AuAl2 in Fm-3m, free-standing 0.42 nm thick (110) film, 2 atomic layers; RPBE on rescaled r²SCAN geometries; g(E$_{F}$), electronic density of states per atom at the Fermi level 0.376 states/(eV atom)
Al$_{3}$Os$_{2}$ in I4/mmm, #139, freestanding 0.67 nm thick membrane with (101) surface orientation, made, 11 atomic planes thick, aluminum outermost on each side, initially 0.59 Å from the aluminum plane beneath; RPBE on rescaled r²SCAN geometries; g(E$_{F}$), electronic density of states per atom at the Fermi level 0.561 states/(eV atom)
ZrAl$_{3}$ in Pm$\bar{3}$m, #221, anti-site disordering, chemical long-range order 0.00 on a scale from 0 for random to 1 for ordered; r²SCAN on PBEsol geometries (remark: the lattice partly rebuilt itself on relaxing; a cell changed shape, which a film might not allow); g(E$_{F}$), electronic density of states per atom at the Fermi level 0.44 states/(eV atom); ΔE per atom with respect to the ideal crystal 0.261 eV atom⁻¹
WC in P$\bar{6}$m2, #187, randomly distributed substitutional Mo on W sites, W-site fraction 24%, overall site fraction 11.8/100; r²SCAN on PBEsol geometries; g(E$_{F}$), electronic density of states per atom at the Fermi level 0.15 states/(eV atom)
TiSi$_{2}$ in Cmcm, #63, freestanding [100]-oriented nanowire, 0.78 nm in diameter,, wire stoichiometry Ti$_{4}$Si$_{8}$, 12 atoms in the 1D unit cell; r2SCAN (remark: magnetic here, unlike the bulk, perhaps spuriously); g(E$_{F}$), electronic density of states per atom at the Fermi level 0.346 states/(eV atom)
Ni2Al3 in P-3m1, free-standing 0.46 nm diameter [2-1-10] nanowire, 5 atoms per repeat, as Al3Ni2; RPBE on rescaled r²SCAN geometries; g(E$_{F}$), electronic density of states per atom at the Fermi level 0.415 states/(eV atom)
Mo$_{3}$Si in Pm$\bar{3}$n, #223, nitrogen atoms inserted at random interstitial positions, defect-to-lattice-site ratio 6.2:100; LDA on PBEsol geometries; g(E$_{F}$), electronic density of states per atom at the Fermi level 0.51 states/(eV atom)
amorphous Ta48C12N40, melt-quenched; PBEsol (remark: some light atoms bonded to each other; a learned potential made the glass); electronic DOS N(ε$_{F}$) per atom 0.32 states/(eV atom)
TaAs in I41md, free-standing 4.1 nm thick (001) film, 28 atomic layers, unlike faces with the top one Ta-terminated; RPBE on rescaled r²SCAN geometries (remark: the relaxation wasn't fully converged); g(E$_{F}$), electronic density of states per atom at the Fermi level 0.209 states/(eV atom)
Al$_{2}$Cu in I4/mcm, #140, randomly distributed substitutional Zn on Al sites, Al-site fraction 18%, overall site fraction 11.9/100; r²SCAN on PBEsol geometries; g(E$_{F}$), electronic density of states per atom at the Fermi level 0.35 states/(eV atom)